First-principles data

r2SCAN+rVV10 with HSE06 band edges run on CoPt(100)/PtO2(100) interface (remark: this method failed a lab check: a barrier's change between two metals on one substrate) finished: n-type SBH = 0.978 eV, p-type SBH = 1.14 eV
r2SCAN with HSE06 band edges run on interface between Sc5Si3 and Si(111) finished: n-type SBH = 0.167 eV, p-type SBH = 0.952 eV
r2SCAN+rVV10 with HSE06 band edges run on TiSb2(101)/MgGeN2(010) interface (remark: this method failed a lab check: a barrier's change between two metals on one substrate) finished: n-type SBH = 1.86 eV, p-type SBH = 2.31 eV
r2SCAN with HSE06 band edges run on interface between Rh and Si(100) (remark: this method failed a lab check: a barrier's change between two contacts on one III–V crystal; this method failed a lab check: a barrier's change between two nitrides or other such compounds on Si or Ge) finished: n-type SBH = 0.579 eV, p-type SBH = 0.540 eV; vs measured: Rh on Si: Schottky barrier for electrons 0.72 eV (300 K, n-type; average where reported values spread)
r2SCAN+rVV10 with HSE06 band edges run on interface between Li(110) and Hf-ended SrHfO3(101) (orthorhombic perovskite structure) finished: n-type SBH = 1.02 eV
r2SCAN+rVV10 with HSE06 band edges run on Fm-3m Cu(111) on Fm-3m Rb2O(111) (remark: this method failed a lab check: a barrier's change between two metals on one substrate) finished: n-type SBH = 2.03 eV, p-type SBH = 0.721 eV
r2SCAN+rVV10 with HSE06 band edges run on NiSi2(111)/BP(111)A interface, fit 3 (remark: this method failed a lab check: a barrier's change between two metals on one substrate) finished: n-type SBH = 1.62 eV, p-type SBH = 0.330 eV
r2SCAN+rVV10 with HSE06 band edges run on interface between Pt(111) and LiTaO3(10−10) (lithium niobate structure) finished: n-type SBH = 2.07 eV
r2SCAN+rVV10 with HSE06 band edges run on Ta4AlC3(0001)/ZnTe(110) interface (remark: this method failed a lab check: a barrier's change between two metals on one substrate) finished: n-type SBH = 0.674 eV, p-type SBH = 1.36 eV
r2SCAN+rVV10 with HSE06 band edges run on monolayer GaTe on Nb2CS2 (remark: this method failed a lab check: a barrier's change between two contacts, against spectra) finished: n-type SBH = 1.78 eV, p-type SBH = 0.346 eV
r2SCAN+rVV10 with HSE06 band edges run on Al(111)/Ca3BN3(110) interface (remark: this method failed a lab check: a barrier's change between two metals on one substrate) finished: n-type SBH = -0.0125 eV, p-type SBH = 1.30 eV
r2SCAN+rVV10 with HSE06 band edges run on Zr5Te6(10-10)/YSF(0001) interface (remark: this method failed a lab check: a barrier's change between two metals on one substrate) finished: n-type SBH = 0.276 eV, p-type SBH = 3.26 eV
r2SCAN+rVV10 with HSE06 band edges run on Ti(10-10)/Rb2PtS2(011) interface (remark: this method failed a lab check: a barrier's change between two metals on one substrate) finished: n-type SBH = 0.351 eV, p-type SBH = 2.06 eV
r2SCAN+rVV10 with HSE06 band edges run on P6/mmm LaCu2(10-11) on Fm-3m CsF(100) (remark: this method failed a lab check: a barrier's change between two metals on one substrate) finished: n-type SBH = 1.28 eV, p-type SBH = 6.06 eV
r2SCAN+rVV10 with HSE06 band edges run on LaRh2(110)/AlGaN2(100) [wurtzite (11-20)] interface (remark: this method failed a lab check: a barrier's change between two metals on one substrate) finished: n-type SBH = 2.11 eV, p-type SBH = 2.28 eV
r2SCAN with HSE06 band edges run on interface between Mg and AlAs(110) (remark: this method failed a lab check: a barrier's change between two contacts on one III–V crystal; this method failed a lab check: a barrier's change between two nitrides or other such compounds on Si or Ge) finished: n-type SBH = 0.822 eV, p-type SBH = 1.17 eV
r2SCAN+rVV10 with HSE06 band edges run on Ac(100)/Cu2CdGeTe4(001) interface (remark: this method failed a lab check: a barrier's change between two metals on one substrate) finished: n-type SBH = 0.326 eV, p-type SBH = 0.199 eV
r2SCAN+rVV10 with HSE06 band edges run on Lu(0001)/La2SiO5(10-1) interface (remark: this method failed a lab check: a barrier's change between two metals on one substrate) finished: n-type SBH = 1.35 eV, p-type SBH = 4.89 eV
r2SCAN+rVV10 with HSE06 band edges run on Pt(100)/AcOBr(001) interface (remark: this method failed a lab check: a barrier's change between two metals on one substrate) finished: n-type SBH = 2.33 eV, p-type SBH = 2.85 eV
r2SCAN+rVV10 with HSE06 band edges run on Al(110)/Rb2S(110) interface, fit 3 (remark: this method failed a lab check: a barrier's change between two metals on one substrate) finished: n-type SBH = 0.530 eV, p-type SBH = 2.43 eV
r2SCAN+rVV10 with HSE06 band edges run on Im-3m Ta(100) on I23 Bi12SiO20(100), fit 3 (remark: this method failed a lab check: a barrier's change between two metals on one substrate) finished: n-type SBH = 0.875 eV, p-type SBH = 2.49 eV
r2SCAN+rVV10 with HSE06 band edges run on Ti2AlN(0001)/MnS(100) interface (remark: this method failed a lab check: a barrier's change between two metals on one substrate) finished: n-type SBH = 0.759 eV, p-type SBH = 2.06 eV
r2SCAN+rVV10 with HSE06 band edges run on interface between Ti(0001) and NaCl(110) (rock salt structure) finished: n-type SBH = 1.17 eV
r2SCAN+rVV10 with HSE06 band edges run on P-3m1 Ta2C(0001) on I-42d AgGaSe2(103) (remark: this method failed a lab check: a barrier's change between two metals on one substrate) finished: n-type SBH = 0.137 eV, p-type SBH = 1.25 eV